Computed values

formula & symmetry & theory & remark & result \\
\hline
Rb$_2$VCl$_3$F & Immm, No. 71 & DFT (r2SCAN) & not the ground state & hole effective mass m$_h$* harmonically averaged over directions 2.614 m0; maximum local spin moment 2.410 μ_B \\
Hf$_2$In$_2$N & R$\bar{3}$m, No. 166 & DFT (r2SCAN) & - & density of states N(E) averaged over approximately E$_F$ ± 0.2 eV 0.359 states/eV per atom; unscreened plasma energy averaged over polarisation directions 4.577 eV; ħω_p,ab 4.903 eV; free-carrier plasma energy in the c direction 3.842 eV; (ρλ)_avg over directions 16.33 10⁻¹⁶ Ω m²; ρλ perpendicular to the c-axis 15.33 10⁻¹⁶ Ω m² \\